Calculated properties

Ag1 Cu1 Hg1 S2 Se2 Sn1 in P1 was studied in LC-ωPBE (remark: doubtful: it includes the strain energy of another functional's geometry), where its ΔE_mix vs. P1 Cu2HgSnS2Se2 and P1 Ag2HgSnS2Se2 equals 8.548 meV/atom.